Simulation summary

Dy2ScGe2 (P4/mbm), compare: mixture; LDA (remark: 4f moments left out); highest LDA on-site magnetic moment: 0.00 μ_B
tetragonal PrCo2As2 (praseodymium cobalt arsenide) (No. 139), compare: mixture; LDA (remark: 4f moments left out); highest LDA on-site magnetic moment: 0.69 μ_B
hexagonal Dy-Fe-Co compound DyFe3Co2 (No. 191), compare: mixture; LDA (remark: 4f moments left out); highest LDA on-site magnetic moment: 1.61 μ_B